Crystal	Case	Method	Remark	Result
a-InZnO (In:Zn = 1:1)	Zn atom (bonded to 4 O; 3.80 Å from the defect) at interstitial H (charge -1; as H on metal; nearest metals In at 1.7 Å, In at 1.9 Å, In at 2.7 Å, In at 2.8 Å and In at 3.4 Å)	LAK on r2SCAN geometries	such values missed their lab check; a learned potential made the glass; usually not the lowest form at this charge; the sign means little, as η is near 1	C_Q(⁶⁷Zn) -27.0 MHz
amorphous Ga-Zn oxide (Ga:Zn = 1:1)	Zn atom (bonded to 4 O; 3.66 Å from the defect) at an O vacancy (charge 0; the missing O was bonded to 2 Ga and 1 Zn; nearest metals Zn at 1.6 Å, Ga at 1.6 Å, Ga at 2.7 Å, Zn at 3.7 Å and Ga at 3.7 Å)	HSE06 on r2SCAN geometries	such values missed their lab check; a learned potential made the glass	C_Q(⁶⁷Zn) 13.3 MHz
amorphous multicomponent oxide with In, Ga and Zn cations in a mole ratio of 2:2:1	Zn atom (bonded to 5 O; 2.75 Å from the defect) at interstitial H (charge +1; as a hydroxyl; nearest metals In at 2.5 Å, In at 2.7 Å, In at 2.7 Å, In at 2.7 Å and Zn at 2.7 Å)	r²SCAN	such values missed their lab check; a learned potential made the glass; includes a lasting rearrangement of the glass	C_Q(⁶⁷Zn) -13.9 MHz; EFG asymmetry parameter η 0.33
amorphous InGaZnO₄ generated with a cooling rate of 3 K/ps	Zn atom (bonded to 4 O; 3.98 Å from the defect) at interstitial H (charge -1; as H on metal; nearest metals In at 1.8 Å, Zn at 1.9 Å, Zn at 2.1 Å, Zn at 2.3 Å and In at 3.2 Å)	HSE06 on r2SCAN geometries	such values missed their lab check; a learned potential made the glass; usually not the lowest form at this charge; includes a lasting rearrangement of the glass	C_Q(⁶⁷Zn) 14.1 MHz
a-InZnO (In:Zn = 1:2)	Zn atom (bonded to 4 O and 1 H; to 4 O without the defect; 1.74 Å from the defect) at an O vacancy holding two H (charge 0; as two H on metals; the missing O was bonded to 4 In; nearest metals In at 2.3 Å, In at 2.6 Å, In at 2.6 Å, In at 2.8 Å and Zn at 3.0 Å)	LAK on r2SCAN geometries	such values missed their lab check; a learned potential made the glass	C_Q(⁶⁷Zn) -13.8 MHz
amorphous multicomponent oxide with In, Ga and Zn cations in a mole ratio of 1:1:4	Zn atom (bonded to 4 O; 3.91 Å from the defect) at an O vacancy holding one H (charge -1; as H on metal; the missing O was bonded to 4 Zn; nearest metals Zn at 1.1 Å, Zn at 1.6 Å, Zn at 2.2 Å, Zn at 3.2 Å and Zn at 3.3 Å)	LAK on r2SCAN geometries	such values missed their lab check; a learned potential made the glass; metals trap two of the electrons, and in HSE06 such forms are almost never as stable as charge +1; includes a lasting rearrangement of the glass; the sign means little, as η is near 1	C_Q(⁶⁷Zn) -29.9 MHz
a-GaZnO (Ga:Zn = 2:1)	Zn atom (bonded to 4 O; 3.23 Å from the defect) at an O vacancy holding one H (charge -1; as H on metal; the missing O was bonded to 2 Ga and 1 Zn; nearest metals Ga at 1.4 Å, Zn at 1.5 Å, Ga at 2.1 Å, Zn at 3.1 Å and Ga at 3.3 Å)	HSE06 on r2SCAN geometries	such values missed their lab check; a learned potential made the glass; metals trap two of the electrons, and in HSE06 such forms are almost never as stable as charge +1	C_Q(⁶⁷Zn) 25.2 MHz
amorphous Ga-Zn oxide (Ga:Zn = 1:5)	Zn atom (bonded to 3 O; to 4 O without the defect; 2.14 Å from the defect) at an O vacancy holding two H (charge +2; as one H on metal and a hydroxyl; the missing O was bonded to 4 Zn; nearest metals Zn at 2.1 Å, Zn at 2.2 Å, Zn at 2.3 Å, Zn at 2.8 Å and Zn at 3.7 Å)	LAK on r2SCAN geometries	such values missed their lab check; a learned potential made the glass	C_Q(⁶⁷Zn) 51.6 MHz
amorphous multicomponent oxide with In, Ga and Zn cations in a mole ratio of 3:1:2	Zn atom (bonded to 4 O; 3.60 Å from the defect) at interstitial H (charge +1; as a hydroxyl; nearest metals Zn at 2.3 Å, Zn at 2.3 Å, In at 2.6 Å, In at 2.9 Å and In at 3.0 Å)	LAK on r2SCAN geometries	such values missed their lab check; a learned potential made the glass	C_Q(⁶⁷Zn) 23.0 MHz
a-GaZnO (Ga:Zn = 1:2)	Zn atom (bonded to 4 O; 3.61 Å from the defect) at interstitial H (charge -1; as a hydroxyl; nearest metals Zn at 2.5 Å, Zn at 2.7 Å, Zn at 2.8 Å, Ga at 2.9 Å and Ga at 3.0 Å)	r²SCAN	such values missed their lab check; a learned potential made the glass; it may ionize in a larger cell; metals trap two of the electrons, and in HSE06 such forms are almost never as stable as charge +1	C_Q(⁶⁷Zn) -17.6 MHz; EFG asymmetry parameter η 0.41
amorphous multicomponent oxide with In, Ga and Zn cations in a mole ratio of 1:2:1	Zn atom (bonded to 5 O; to 4 O without the defect; 3.27 Å from the defect) at an O vacancy (charge +2; the missing O was bonded to 2 Ga and 1 Zn; nearest metals Zn at 2.2 Å, Ga at 2.3 Å, Ga at 2.6 Å, Zn at 3.3 Å and Zn at 3.5 Å)	LAK on r2SCAN geometries	such values missed their lab check; a learned potential made the glass	C_Q(⁶⁷Zn) 18.2 MHz
a-InZnO (In:Zn = 2:1)	Zn atom (neighbours O at 2.05, 2.11, 2.13, 2.13 and 2.15 Å; nearest metal In at 2.92 Å; 2.95 Å from the defect) at interstitial H (charge +1; as a hydroxyl; nearest metals Zn at 2.7 Å, In at 2.7 Å, In at 2.9 Å, Zn at 3.0 Å and In at 3.2 Å)	HSE06 on r2SCAN geometries	such values missed their lab check; a learned potential made the glass	C_Q(⁶⁷Zn) 16.1 MHz; EFG asymmetry parameter η 0.30